1. gaseous SnCl(OMe), name: chloro(methoxo)tin: ωB97M-V//ωB97X-D3(BJ) Sn 5s share of the orbital emptied by vertical ionization 26 %, O 2p share of the orbital emptied by vertical ionization 25 %, Sn 5p share of the orbital emptied by vertical ionization 22 %, Cl 3p share of the orbital emptied by vertical ionization 16 %, H 1s share of the orbital emptied by vertical ionization 5 %, root-mean-square radius of the orbital emptied by vertical ionization 2.0 Å